{"compound": "TaWMo2Si8", "space_group": "Cmm2", "system": "(010) surface, 7.9 Å film", "method": "DFT-PBE", "calculated bandgap energy [eV]": 0.00}